DFT results

- hydroxylated wurtzite ZnO(0001), with 5.6 bridging OH per nm², surface Zn atom (bonded to 3 O; 1.5 Å below the adsorbate-free surface's top heavy atom) beside reacted AlMe3 (split into C2H6Al (on O) and CH3 (on Zn)), coverage 0.92 per nm²: HSE06 ΔSCF on r2SCAN+rVV10 geometries (remark: its lab check passed, but had no case like this; the slab has an unscreened polarization field; the slab's own field lowers the top's lines by roughly 0.2 eV against the substrate's; its calibration, in a metal, may not carry over; other products may be lower) BE(Zn 2p3/2) relative to E_vac of the surface prior to adsorption (single-line experimental calibration) 1024.74 eV